According to rev-vdW-DF2, IrCl(CO)3* dissociation into IrCl(CO)2* and CO* on Ir(111) with 5.8 preadsorbed NH per nm² (in-plane cell area 1.03 nm²) (remark: the layer rearranges into a higher form than its reference, and a lower one may exist) has a breaking Ir-C bond distance at the TS of 2.69 Å, a magnitude of the TS imaginary frequency with the slab atoms held fixed of 145 1/cm, a net Bader charge of the adsorbate at the transition state of -0.78 e and a zero-point energy contribution to the forward activation barrier of -0.02 eV.